{"formula": "orthorhombic Ga3AlP3Sb", "sg": "Amm2, #38", "xc": "PBEsol", "lowest optical phonon at the zone centre (negative if imaginary) [cm⁻¹]": 49.74, "mean lattice thermal conductivity at 300 K [W/(m K)]": 23.14, "mean lattice thermal conductivity at 300 K with a single isotope of each element [W/(m K)]": 23.79}
{"formula": "tetragonal intermetallic CaTiNbIr2", "sg": "I-4m2, #119", "xc": "PBEsol", "lowest optical phonon at the zone centre (negative if imaginary) [cm⁻¹]": 112.9, "resistivity from phonons at 300 K (in the basal plane) [μΩ cm]": 26.46, "resistivity from phonons at 300 K (along c) [μΩ cm]": 29.25, "electron-phonon coupling constant λ": 0.269, "electrons' mean free path at 300 K [nm]": 7.024}
{"formula": "orthorhombic sodium silver fluoride (Na2AgF3)", "sg": "Immm, #71", "xc": "PBEsol", "lowest optical phonon at the zone centre (negative if imaginary) [cm⁻¹]": 75.97, "mean electronic relative permittivity": 2.634, "long-wavelength refractive index (mean over directions)": 1.623}
{"formula": "rhombohedral zirconium tin nitride (Zr2SnN)", "sg": "R-3m, #166", "xc": "PBEsol", "lowest optical phonon at the zone centre (negative if imaginary) [cm⁻¹]": 88.97}
{"formula": "orthorhombic In2S2Te", "sg": "Immm, #71", "xc": "PBEsol", "lowest optical phonon at the zone centre (negative if imaginary) [cm⁻¹]": -38.74}
{"formula": "orthorhombic indium gallium sulfide (InGaS3)", "sg": "Cmc21, #36", "case": "ε = -3% along [100], all other strain components zero", "xc": "HSE06+D3(BJ)", "lowest optical phonon at the zone centre (negative if imaginary) [cm⁻¹]": 45.22}
{"formula": "trigonal LaYCN2O2", "sg": "P3m1, #156", "case": "P = 15 GPa", "xc": "SevenNet-l3i5 (machine-learned potential)", "lowest optical phonon at the zone centre (negative if imaginary) [cm⁻¹]": 92.71}
{"formula": "rhombohedral AgGePSe", "sg": "R3m, #160", "xc": "HSE06", "lowest optical phonon at the zone centre (negative if imaginary) [cm⁻¹]": 34.39}
{"formula": "LiTaIrAl", "sg": "F-43m", "case": "at 12 GPa", "xc": "r2SCAN", "lowest optical phonon at the zone centre (negative if imaginary) [cm⁻¹]": 192.7, "mean electronic relative permittivity": 18.38, "long-wavelength refractive index (mean over directions)": 4.287, "birefringence (extraordinary less ordinary index)": 0.000}
{"formula": "rhombohedral intermetallic Pt2Cu3", "sg": "R-3m, #166", "xc": "MEAM (force field)", "lowest optical phonon at the zone centre (negative if imaginary) [cm⁻¹]": 43.06}
{"formula": "cubic intermetallic Co3Al", "sg": "Fm-3m, #225", "xc": "r2SCAN", "lowest optical phonon at the zone centre (negative if imaginary) [cm⁻¹]": 220.7}
{"formula": "phenacite-type Ge3N4", "xc": "r2SCAN", "lowest optical phonon at the zone centre (negative if imaginary) [cm⁻¹]": 114.5, "mean lattice thermal conductivity at 300 K [W/(m K)]": 59.28, "lattice thermal conductivity across the c axis at 300 K [W/(m K)]": 37.34, "lattice thermal conductivity along the c axis at 300 K [W/(m K)]": 103.2, "mean lattice thermal conductivity at 300 K with a single isotope of each element [W/(m K)]": 69.07}
{"formula": "monoclinic beryllium zinc cadmium selenide (Be2ZnCdSe4)", "sg": "Pc, #7", "xc": "r2SCAN", "lowest optical phonon at the zone centre (negative if imaginary) [cm⁻¹]": 53.33}
{"formula": "3C-BaOsO3", "case": "P = 8 GPa", "xc": "HSE06", "lowest optical phonon at the zone centre (negative if imaginary) [cm⁻¹]": 136.9}
{"formula": "TaNi6Sn", "sg": "P4/mmm", "case": "-1% biaxial strain in the (110) plane", "xc": "PET-OMat-S (machine-learned potential)", "lowest optical phonon at the zone centre (negative if imaginary) [cm⁻¹]": 114.2}
{"formula": "SrCu2SiS3Se", "sg": "P1", "case": "-0.8% biaxial strain in the (001) plane", "xc": "r2SCAN", "lowest optical phonon at the zone centre (negative if imaginary) [cm⁻¹]": 43.07, "mean electronic relative permittivity": 6.009, "long-wavelength refractive index (mean over directions)": 2.451}
{"formula": "trigonal In3Ga3As4P2", "sg": "P3m1, #156", "xc": "r2SCAN", "lowest optical phonon at the zone centre (negative if imaginary) [cm⁻¹]": 33.49, "mean lattice thermal conductivity at 300 K [W/(m K)]": 15.95, "lattice thermal conductivity across the c axis at 300 K [W/(m K)]": 18.55, "mean lattice thermal conductivity at 300 K with a single isotope of each element [W/(m K)]": 16.08}
{"formula": "FrOsF6", "sg": "R-3m", "case": "+2% biaxial strain in the (10-10) plane", "xc": "r2SCAN", "lowest optical phonon at the zone centre (negative if imaginary) [cm⁻¹]": -30.48}
{"formula": "rhombohedral MgB2GeO6", "sg": "R-3, #148", "xc": "PET-OMat-S (machine-learned potential)", "lowest optical phonon at the zone centre (negative if imaginary) [cm⁻¹]": 254.9, "mean lattice thermal conductivity at 300 K [W/(m K)]": 13.66, "lattice thermal conductivity across the c axis at 300 K [W/(m K)]": 15.52, "lattice thermal conductivity along the c axis at 300 K [W/(m K)]": 9.939, "mean lattice thermal conductivity at 300 K with a single isotope of each element [W/(m K)]": 14.26}
{"formula": "LaLuTa2O8", "sg": "C2", "xc": "MACE-MPA-0 (machine-learned potential)", "lowest optical phonon at the zone centre (negative if imaginary) [cm⁻¹]": 86.71}
{"formula": "InGaAl2P2Sb2", "sg": "P2", "case": "+1.2% biaxial strain in the (001) plane", "xc": "PET-OMat-S (machine-learned potential)", "lowest optical phonon at the zone centre (negative if imaginary) [cm⁻¹]": 56.14}
{"formula": "monoclinic Sc2B2O4SeS", "sg": "Cm, #8", "xc": "SevenNet-0 (machine-learned potential)", "lowest optical phonon at the zone centre (negative if imaginary) [cm⁻¹]": 83.39}
{"formula": "B1 YN", "case": "-3% [001] uniaxial strain", "xc": "PET-OMAD-S (machine-learned potential)", "lowest optical phonon at the zone centre (negative if imaginary) [cm⁻¹]": 188.6}
{"formula": "Ca5MgS6", "sg": "C2/m", "xc": "r²SCAN+D3(BJ)-ATM", "lowest optical phonon at the zone centre (negative if imaginary) [cm⁻¹]": 151.4, "mean electronic relative permittivity": 4.691, "long-wavelength refractive index (mean over directions)": 2.166}